Simulation summary

bixbyite In2O3 [Ia-3], Cu on In's site, charge -1, spin 1/2, on the In site with 6 O at a mean 2.19 Å, about C2 symmetry, nucleus: In with 6 O at 2.15 to 2.23 Å, 3.29 Å from the atom with the most spin, mean of 2 alike
functional: r²SCAN on HSE06 geometries
remark: the isotropic part lacks core polarization
isotropic ¹¹⁵In hyperfine coupling a: -35.5 MHz
axial ¹¹⁵In hyperfine coupling b (A∥ = a + 2b): 0.63 MHz

InGaZnO4 [P2/m], Fe on Ga's site, Ga and Zn ordered in rows, charge +1, spin 2, about Cs symmetry, nucleus: In with 6 O at 2.13 to 2.33 Å, 3.66 Å from the atom with the most spin, mean of 2 alike
functional: PBEsol on HSE06 geometries
remark: the isotropic part lacks core polarization
isotropic ¹¹⁵In hyperfine coupling a: 2.46 MHz
axial ¹¹⁵In hyperfine coupling b (A∥ = a + 2b): 1.00 MHz